Simulation summary

compound & case & theory & remark & segregation energy from a substitutional site in bulk TiSi2 (negative if bound) (most stable site) [eV] \\
\hline
Al substituting for Si at the (101) twin boundary in C54 TiSi2 & one solute atom per 0.80 nm², with a the shortest axis and c the longest & DFT (r2SCAN) & not checked against measurements & -0.29 \\